Calculated properties

Zn2SnGeO6 in Ima2 / rigid-ion Morse (force field) / volume: 15.3 Å³/atom
ordered Ta₀.₅Nb₂.₅S₂O₂ in Pm / PBE / D(E) averaged from about 0.4 eV below to about 0.4 eV above E_F: 0.404 states/eV per atom
CoNiAl₂ in P4/mmm / r2SCAN / total magnetic moment per atom: 0.19 Bohr magnetons per atom
Cu₂SnBi in P6̄m2 / PET-OMat-S (machine-learned potential) / formation energy per atom: 0.06 eV/atom
Ag in Fm3̄m, (111) facet, d_slab = 9.4 Å / PBEsol / calculated band gap: 0.00 eV [lab value: bulk Ag (Fm-3m): band gap 0 eV (a metal, no gap)]
ZnGa₂O₄ spinel, neutral vacancy on the gallium sublattice (V_Ga), 28-site supercell / r2SCAN / average nearest-neighbor outward relaxation at the defect site: 0.180 Å / greatest distance moved by any host atom: 0.204 Å
ordered Mg₀.₆Zn₀.₄O in Immm, (010) facet, d_slab = 8.6 Å / MACE-MPA-0 (machine-learned potential) / surface energy γ: 0.71 J/m2
In₂O₃, (0001) thin film, thickness: approx. 10 Å / revTPSS / conduction band minimum below the vacuum level: 4.97 eV
TiVSi₄ in F222 / SevenNet-0 (machine-learned potential) / shear modulus (VRH average): 59.11 GPa / VRH Young's modulus: 158.6 GPa / Poisson's ratio (Hill): 0.342 / polycrystalline P-wave velocity: 7.537 km s⁻¹ / polycrystalline shear wave velocity: 3.694 km s⁻¹ / Debye temperature (elastic): 518.8 K
rhombohedral Bi in R-3m, (11-20) surface, 9.2 Å film / PBE / mean nearest-neighbor separation: 3.058 Å / z_max − z_min of the slab's atomic positions: 6.702 Å / minimum atomic pair distance r_min: 3.054 Å
ZrTe₅ in Cmcm, two-dimensional structure, 1 ML / PET-OMat-S+D3(BJ) (machine-learned potential) / formation energy per atom: -0.38 eV/atom
rock-salt NaCl in Fm-3m, (110) surface, 10.0 Å film / PBE+D3 (remark: doubtful: it includes the strain energy of another functional's geometry) / surface energy γ: 0.49 J/m2 [lab value: NaCl (Fm-3m): surface energy 0.3 J/m² (single crystal)]
GaAl₂Sb₃ in P3m1, neutral antimony-on-gallium antisite (Sb_Ga), 24-site supercell, all Δμ = 0 relative to the elemental phases / PBE (remark: doubtful) / formation enthalpy: 1.58 eV
Pt₃SSe₅ in Cm / rev-vdW-DF2 / D(E) averaged from about 0.4 eV below to about 0.4 eV above E_F: 0.265 states/eV per atom
ordered Mg₀.₅Zn₀.₅O in P3m1, (112̄0) facet, d_slab = 9.8 Å / PBEsol / ionization energy: 5.76 eV
NbSe₂, two-dimensional structure / PBE / work function Φ: 4.92 eV